Crystal; Symmetry; Functional; Result
InAl2P2Sb; I-4m2; DFT (LDA); theoretical Eg 0.85 eV
Ba2NiGe; R3m; PET-OMat-S (machine-learned potential); minimum optical phonon frequency ω_min at the Γ point (imaginary modes negative) 49.22 cm^-1